{"compound": "SnS-type PbSnSSe monolayer in which Sn and S sit on the upper side and Pb and Se on the lower side", "system": "high-symmetry nonpolar form, relaxed lattice", "method": "r2SCAN+rVV10", "remark": "not checked against measurements", "energy difference ΔE relative to the polar phase [meV per 4-atom cell]": 72.19}
{"compound": "SnS-type SnSiSSe monolayer in which Si and Se sit on the upper side and Sn and S on the lower side", "system": "high-symmetry nonpolar form, relaxed lattice", "method": "LDA", "remark": "not checked against measurements", "energy difference ΔE relative to the polar phase [meV per 4-atom cell]": 36.80}
{"compound": "2D SnSiSe₂ (SnS prototype), top Si+Se, bottom Sn+Se", "system": "in a form with the cell's two metals shifted opposite ways, on the polar form's lattice", "method": "r2SCAN+rVV10", "remark": "not checked against measurements; the gap closes away from the polar form, so it's sensitive to the k-mesh", "energy difference ΔE relative to the polar phase [meV per 4-atom cell]": 211.89}
{"compound": "an SnS-type monolayer of Pb2SeTe (Pb and Se above, Pb and Te below)", "system": "in a form with no polar shift, on the polar form's lattice", "method": "HSE06 on r2SCAN+rVV10 geometries", "remark": "not checked against measurements", "energy difference ΔE relative to the polar phase [meV per 4-atom cell]": 14.31}